First-principles data

1. Cl4 S2 Sc4 Se1 Te1 (space group Cm): M06-SX calculated direct gap E$_{g}$,dir 2.001 eV